Crystal  Symmetry  System  Functional  Remark  Result
a-InGaZnO (In:Ga:Zn = 1:3:6)  -  O atom (bonded to 1 Ga and 3 Zn; 3.52 Å from the defect) at interstitial H (charge -1; as H on metal; nearest metals Zn at 1.7 Å, Ga at 1.7 Å, Zn at 2.5 Å, Zn at 2.9 Å and Zn at 3.1 Å)  LAK on r²SCAN geometries  such values missed their lab check; a learned potential made the glass; usually not the lowest form at this charge; the sign means little, as η is near 1  ¹⁷O quadrupolar coupling constant C_Q 2.15 MHz
first transition state in the aqueous oxidation of the Si-H bond of SiH(SiH3)(OH)-H (a cluster model of silicon) by HO2⁻  -  3 further explicit waters, etchant at 1 mol/L, multistep oxidation; at this point: Si-O forms  B3LYP-D4/C-PCM  -  Si–H(leaving group) distance 1.488 Å; imaginary frequency magnitude 69 cm-1; silicon–oxygen separation along the forming bond 2.314 Å; angle θ between the incipient bond and the bond to the leaving group (LG) 77 °
nickel silicide NiSi2  Fm-3m, cubic  Rh-on-Ni substitution (Rh_{Ni})  DFT-r2SCAN  -  partial charge on rhodium from Bader analysis -1.59 e; local magnetic moment on Rh 0 μB; minimum Rh-Si distance 2.41 Å
Sr,Mo-codoped polar orthorhombic HfO2 (Pca2₁) with 6.25% Sr and 6.25% Mo on the cation sites  -  σ = 0, single SQS configuration, Hf28Sr2Mo2O64  r²SCAN+rVV10  not checked against measurements; uncertain, as one strain is very soft  bulk modulus (Voigt–Reuss–Hill average) 193 GPa; shear modulus (Voigt–Reuss–Hill average) 103 GPa